Calculated properties

surface reaction TiCl4* + AlI2* → AlClI2* + TiCl3* on the Al-terminated γ-TiAl(110) surface by harmonic transition-state theory on r2SCAN+rVV10//rev-vdW-DF2 (remark: the same calculation in rev-vdW-DF2 missed its lab check on barriers; the slab's lower magnetic state isn't used; further bonds break past the saddle) → log10 of the forward rate constant in s⁻¹ (200 °C, per site at unit coverages) 7.6, log10 of the forward rate constant in s⁻¹ (300 °C, per site at unit coverages) 8.6, log10 of the forward rate constant in s⁻¹ (400 °C, per site at unit coverages) 9.3
elementary step MoHOF3* + H* → MoOF3* + H2* on Mo(110) by harmonic transition-state theory on RPBE//rev-vdW-DF2 (remark: only an estimate, as no saddle converged) → log10 of the forward rate constant in s⁻¹ (200 °C, per site at unit coverages) 4.5, log10 of the forward rate constant in s⁻¹ (300 °C, per site at unit coverages) 6.2, log10 of the forward rate constant in s⁻¹ (400 °C, per site at unit coverages) 7.3, log10 of the backward rate constant in s⁻¹ (300 °C, per site at unit coverages) 5.7
reaction Ru(C6H6)(chd)* → Ru(cyclo[CCHCHCHCHCH])(chd)* + H* on Ru(0001), chd: 1,3-cyclohexadiene by harmonic transition-state theory on RPBE//rev-vdW-DF2 (remark: the reactant is unbound in this method, so this means little) → log10 of the forward rate constant in s⁻¹ (200 °C) 8.4, log10 of the forward rate constant in s⁻¹ (300 °C) 9.2, log10 of the forward rate constant in s⁻¹ (400 °C) 9.8
the reaction Ir(CH2CHCH2)* + O* → Ir(CH2CHCH)* + OH* on Ir(211) by harmonic transition-state theory on r2SCAN+rVV10//rev-vdW-DF2 (remark: the same calculation in rev-vdW-DF2 missed its lab check on barriers) → log10 of the forward rate constant in s⁻¹ (200 °C, per site at unit coverages) -1.4, log10 of the forward rate constant in s⁻¹ (300 °C, per site at unit coverages) 1.0, log10 of the forward rate constant in s⁻¹ (400 °C, per site at unit coverages) 2.8, log10 of the backward rate constant in s⁻¹ (300 °C, per site at unit coverages) 0.1
*MoF6 + *SiH3 → *MoF5 + *SiH3F on Si-terminated tetragonal-phase MoSi2(112) by harmonic transition-state theory on optB88-vdW//rev-vdW-DF2 (remark: the same calculation in rev-vdW-DF2 missed its lab check on barriers; the saddle is only one stage's, and another may be higher; DFT didn't follow the whole path) → log10 of the forward rate constant in s⁻¹ (200 °C, per site at unit coverages) -5.1, log10 of the forward rate constant in s⁻¹ (300 °C, per site at unit coverages) -2.0, log10 of the forward rate constant in s⁻¹ (400 °C, per site at unit coverages) 0.1, log10 of the backward rate constant in s⁻¹ (300 °C, per site at unit coverages) -1.6
elementary step SiH3SiH2SiH2* → SiH3SiH2* + SiH2* on Si-terminated IrSi(011) (b < a < c setting) by harmonic transition-state theory on r2SCAN+rVV10//rev-vdW-DF2 (remark: the same calculation in rev-vdW-DF2 missed its lab check on barriers; an adsorbate has partly split; a lower path, on which other bonds change too, may exist) → log10 of the forward rate constant in s⁻¹ (200 °C) 4.1, log10 of the forward rate constant in s⁻¹ (300 °C) 5.8, log10 of the forward rate constant in s⁻¹ (400 °C) 6.9, log10 of the backward rate constant in s⁻¹ (300 °C, per site at unit coverages) -5.8
reaction H2* → 2 H* on Si-terminated C54-TiSi2(111) by harmonic transition-state theory on rev-vdW-DF2 (remark: this method missed its lab check on barriers; DFT didn't follow the whole path) → log10 of the forward rate constant in s⁻¹ (200 °C) 7.7, log10 of the forward rate constant in s⁻¹ (300 °C) 7.9, log10 of the forward rate constant in s⁻¹ (400 °C) 8.1, log10 of the backward rate constant in s⁻¹ (300 °C, per site at unit coverages) 7.5, log10 of the reaction probability per collision from the gas (300 °C) -3.3
SiH3SiH2* dissociation into SiH3* and SiH2* on the Ni/Si-terminated NiSi(111) surface by harmonic transition-state theory on rev-vdW-DF2 (remark: this method missed its lab check on barriers; the saddle has no imaginary mode on a rigid slab; an earlier saddle may be higher) → log10 of the forward rate constant in s⁻¹ (200 °C) 10.5, log10 of the forward rate constant in s⁻¹ (300 °C) 10.7, log10 of the forward rate constant in s⁻¹ (400 °C) 10.8, log10 of the backward rate constant in s⁻¹ (300 °C, per site at unit coverages) 6.0
reaction Rh(cod)(Cp)* → Rh(cyclo[CH2CH2CHCHCH2CHCHCH])(Cp)* + H* on Rh(111) precovered with 10.2 H per nm², 1.57 nm² cell, cod: 1,5-cyclooctadiene by harmonic transition-state theory on optB88-vdW//rev-vdW-DF2 (remark: the same calculation in rev-vdW-DF2 missed its lab check on clean surfaces' barriers; may be too fast, as any rise to the separated fragments isn't counted) → log10 of the forward rate constant in s⁻¹ (200 °C) 7.3, log10 of the forward rate constant in s⁻¹ (300 °C) 8.4, log10 of the forward rate constant in s⁻¹ (400 °C) 9.2
SiHCl3(ads) → SiCl3(ads) + H(ads) on HfSi(210) (Si termination, b < c < a setting) by harmonic transition-state theory on optB88-vdW//rev-vdW-DF2 (remark: the same calculation in rev-vdW-DF2 missed its lab check on barriers; it probably has a faster way to split) → log10 of the forward rate constant in s⁻¹ (200 °C) 12.6, log10 of the forward rate constant in s⁻¹ (300 °C) 12.6, log10 of the forward rate constant in s⁻¹ (400 °C) 12.6, log10 of the backward rate constant in s⁻¹ (300 °C, per site at unit coverages) 8.6, log10 of the reaction probability per collision from the gas (300 °C) 0.0
MoO2(NH)Br* → MoO2(NH)* + Br* on the Mo/N-terminated β-Mo2N(001) surface by harmonic transition-state theory on RPBE//rev-vdW-DF2 (remark: the program warned about an electronic state) → log10 of the forward rate constant in s⁻¹ (200 °C) 11.9, log10 of the forward rate constant in s⁻¹ (300 °C) 12.1, log10 of the forward rate constant in s⁻¹ (400 °C) 12.2, log10 of the backward rate constant in s⁻¹ (300 °C, per site at unit coverages) 10.7
the reaction Ru(CH2C(CH)CH2)* → Ru* + CH2C(CH)CH2* on Ru/Si-terminated CsCl-type RuSi(110) by harmonic transition-state theory on r2SCAN+rVV10//rev-vdW-DF2 (remark: the same calculation in rev-vdW-DF2 missed its lab check on barriers) → log10 of the forward rate constant in s⁻¹ (200 °C) -1.7, log10 of the forward rate constant in s⁻¹ (300 °C) 0.8, log10 of the forward rate constant in s⁻¹ (400 °C) 2.6, log10 of the backward rate constant in s⁻¹ (300 °C, per site at unit coverages) 9.9